Calculated properties

O vacancy in a stack of monoclinic HfO2(001) sandwiched between TiN(111) electrodes, 0.9 Å from the electrode's outer plane at interface 2, at a site bonded to 1 Hf + 3 Ti, 6.3×10¹³ per cm² by DFT (r2SCAN) (remark: one site in one model; not checked against measurements) → defect formation energy at the electrode Fermi level, referenced to O2 molecules 5.27 eV, energy of O uptake by the electrode from this site onto an interior N site, the N relocating towards or into the interface (negative when downhill) 5.19 eV, scavenging energy for moving this site's O into an existing N vacancy in the electrode (negative = favourable) 0.43 eV, O transfer energy from this site to the nearer interface (negative = favourable) -0.42 eV
interstitial O in a stack of monoclinic ZrO2(010) between TiN(001) electrodes, 4.1 Å inside the electrode from interface 1, 9.2×10¹³ per cm² by hybrid DFT (HSE06) (remark: one site in one model; the defect moves or rebonds away from this site; only metastable here; not checked against measurements) → defect formation energy at the electrode Fermi level, referenced to O2 molecules 1.60 eV
an O vacancy in a stack of monoclinic HfO2(010) between W(110) electrodes, 1.7 Å from the electrode's outer plane at interface 1, at a site bonded to 1 Hf + 2 W, 9.4×10¹³ per cm² by DFT (r2SCAN) (remark: one site in one model; not checked against measurements) → defect formation energy at the electrode Fermi level, referenced to O2 molecules 4.59 eV, scavenging energy for moving this site's O to an interstitial site inside the electrode (negative = favourable) 4.88 eV, O transfer energy from this site to the nearer interface (negative = favourable) -0.48 eV
C at O's lattice site in an m-HfO2(010) stack between Pt(111) electrodes, 1.3 Å from the electrode's outer plane at interface 1, at a site bonded to 2 Hf + 1 Pt, 9.4×10¹³ per cm² by hybrid DFT (HSE06) (remark: one site in one model; the defect moves or rebonds away from this site; run without spin; not checked against measurements) → formation energy E_form at the metal electrode's Fermi level (chemical potentials from graphite and the O2 molecule) 3.11 eV
H on O's site in a stack of monoclinic HfO2(001) between Ti3AlC(001) electrodes, 1.6 Å from the electrode's outer plane at interface 1, at a site bonded to 2 Hf + 1 Ti, 7.5×10¹³ per cm² by LAK (remark: one site in one model; far spins add noise; not checked against measurements) → formation energy at the metal gate Fermi level, chemical potentials from H2 and O2 molecules 4.45 eV
La on Hf's site in a stack of monoclinic HfO2(010) between Mo(110) electrodes with 5.6 more O per nm², 5.3 Å from the electrode's outer plane at interface 1, in the monoclinic HfO2, at a site bonded to 7 O, 9.4×10¹³ per cm² by LAK (remark: one site in one model; not checked against measurements) → formation energy at the electrode Fermi level, referenced to dhcp La and hcp Hf 1.58 eV
Mo on Si's site in a stack of amorphous SiO2 between Mo(110) electrodes with 1.8 more O per nm², 2.4 Å from the electrode's outer plane at interface 1, at a site bonded to 4 O, 8.9×10¹³ per cm² by hybrid DFT (HSE06) (remark: one site in one model; includes another atom's leaving its site; includes a wider rearrangement of the stack; a hybrid's energy for a metal is a doubtful reference; not checked against measurements) → formation energy at the electrode's Fermi level (against bcc Mo and Si) 2.42 eV
Al on W's site in a stack of amorphous Al2O3 between W(110) electrodes with 6.2 more O per nm², in the electrode's outer plane at interface 1, at a site bonded to 2 O + 6 W, 8.8×10¹³ per cm² by DFT (PBEsol) (remark: one site in one model; includes a wider rearrangement of the stack; not checked against measurements) → formation energy at the electrode's Fermi level (against fcc Al and bcc W) -0.72 eV